We ran r²SCAN on monoclinic Cs2RbBi2NbV2O12 (C2/c) (temperature: 300) and found that its lattice thermal conductivity along the most conductive direction at 300 K (BTE, r2SCAN) is 1.12 W/(m·K), its κL (avg., isotopically pure, 300 K, r2SCAN-BTE) is 0.88 W/(m·K), its Γ_4ph/Γ_total of heat-carrying phonons at 300 K (r2SCAN, BTE) is 17.4 %, its Λ50 at 300 K (phonon BTE, r2SCAN) is 7.0 nm, its κ_lat along the a axis at 300 K from the phonon Boltzmann equation in r2SCAN is 0.81 W/(m·K) and its κ_lat,b (300 K, BTE, r2SCAN) is 0.75 W/(m·K). We ran an independent-particle absorption spectrum (r²SCAN+rVV10, shifted to HSE06's gap) on orthorhombic InS (Pnnm) and found that its calculated energy of the absorption threshold above the fundamental gap is 0.62 eV, its birefringence Δn at 589 nm is 0.609 and its 589 nm refractive index is 3.22. When monoclinic Tl3LaS3 (P21/m) is calculated with r²SCAN+rVV10, the mean refractive index change per unit pressure is 123.31 10⁻³ per GPa, the highest AO figure of merit for longitudinal acoustic waves is 898.00 10⁻¹⁵ s³/kg and the max. Brillouin FOM (n⁷p²/ρv) is 5070.4 10⁻⁹ m² s/kg. We ran Boltzmann equation in r²SCAN+rVV10 on spinel CdIn2Se4 (Fd-3m) (temperature: 300) and found that its isotropic average of the lattice thermal conductivity tensor at 300 K (Boltzmann transport, r2SCAN meta-GGA) is 2.84 W/(m·K), its minimum over directions of the lattice thermal conductivity κl at 300 K from r2SCAN Boltzmann transport is 2.84 W/(m·K), its lattice thermal conductivity anisotropy ratio κ_max/κ_min at 300 K (BTE, r2SCAN) is 1.00, its average frequency-normalised phonon linewidth at 300 K (Boltzmann transport, r2SCAN) is 3.36 % and its off-diagonal fraction κOD/κL at 300 K (BTE, r2SCAN) is 10.60 %. When W2ReC3 (P-6m2) is calculated with r²SCAN, the V/N is 10.2 Å³ per atom. We ran r²SCAN on orthorhombic MnTiO4 (Cmmm) and found that its frequency of the softest optical mode at the Brillouin-zone center is 123 1/cm. We ran r²SCAN+rVV10 on orthorhombic Al2Ge2S7 (Imm2) and found that its modulus of rigidity (G) is 20 GPa and its Young's modulus is 50 GPa. When the monoclinic Cs2HgSiTe4(0 0 1) surface (C2/c) is calculated with r²SCAN+rVV10, the E_surf is 0.21 J m-2.